{"compound": "Si(001)-(2×1) surface terminated with hydrogen except at the reaction site", "system": "band of the antisymmetric Ge-H stretch of GeH3 bonded to Si (4 modes per cell) at the reacting site after the step Ge2H6(g) → GeH3* + GeH3* (at the two atoms of one dimer (bare Si and bare Si)), 2.4 nm² cell", "method": "r2SCAN+rVV10", "remark": "the product may have lower forms", "average bond length for the stretching mode [Å]": 1.530, "longitudinal Cartesian force constant between the bonded atoms [eV/Å²]": 15.6}
{"compound": "Ta(CH3C(CH2)(CH3)N)(N(CH3)2)3 adsorbed on Al-terminated Al3Ta(110)", "method": "rev-vdW-DF2", "remark": "some starts fell apart, so it may be short-lived", "net Bader charge of the adsorbate [e]": -2.07, "ΔΦ_ads at an area of 1.86 nm² per adsorbate [eV]": -0.55, "wavenumber of the stiffest harmonic adsorbate mode [cm⁻¹]": 3043}